Calculated properties

hexagonal Ca2TeSe in P6_3/mmc by r2SCAN+rVV10 -> total magnetic moment per atom 0.00 μ_B/atom
tetragonal Rb2PuO4 in I4/mmm by r2SCAN -> mass density 6.13 g/cm3, energy above the convex hull of competing phases -58 meV/atom, cohesive energy (E_coh) 4.76 eV atom⁻¹